First-principles data

monoclinic HfSnS$_{2}$Se$_{2}$ (space group Pm), two-dimensional structure, layer number N = 1
functional: HSE03
calculated band gap E$_{g}$: 0.00 eV